Q: What does r2SCAN give for tetragonal F₅H₄K (#88)?
A: The single-crystal elastic constant C16 is 0.2 GPa.

Task: estimate the r2SCAN+U result for rhombohedral F₆MoY (#148).
Answer: single-crystal elastic constant C15 -0.3 GPa

Task: estimate the r2SCAN result for monoclinic In₃Ni₂Sr₃ (#12).
Answer: single-crystal elastic constant C44 27.4 GPa, single-crystal elastic constant C55 10.9 GPa, single-crystal elastic constant C66 39.4 GPa, single-crystal elastic constant C15 4.9 GPa, single-crystal elastic constant C25 -1.1 GPa and single-crystal elastic constant C35 -2.9 GPa

Q: What does r2SCAN+U give for FeAl2(PO4)3 (P1)?
A: The single-crystal elastic constant C11 is 37.0 GPa, the single-crystal elastic constant C12 is -2.6 GPa, the single-crystal elastic constant C13 is 3.3 GPa, the single-crystal elastic constant C22 is 32.0 GPa, the single-crystal elastic constant C23 is -2.6 GPa and the single-crystal elastic constant C33 is 36.7 GPa.

Q: What does r2SCAN give for triclinic AlGe (#2)?
A: The single-crystal elastic constant C44 is 39.2 GPa, the single-crystal elastic constant C55 is 32.3 GPa, the single-crystal elastic constant C66 is 49.9 GPa, the single-crystal elastic constant C14 is 4.9 GPa, the single-crystal elastic constant C15 is -8.1 GPa and the single-crystal elastic constant C16 is -4.0 GPa.

Task: estimate the r2SCAN+U result for rhombohedral Ag₆F₁₂Mn (#148).
Answer: single-crystal elastic constant C15 -1.6 GPa

Q: What does r2SCAN give for monoclinic O₇Sc₅ (#12)?
A: The single-crystal elastic constant C46 is 14.0 GPa.

Q: What does r2SCAN+rVV10 give for monoclinic C₆H₁₆MgO₈ (#14)?
A: The single-crystal elastic constant C11 is 39.2 GPa, the single-crystal elastic constant C12 is 11.1 GPa, the single-crystal elastic constant C13 is 21.2 GPa, the single-crystal elastic constant C22 is 31.7 GPa, the single-crystal elastic constant C23 is 29.9 GPa and the single-crystal elastic constant C33 is 99.1 GPa.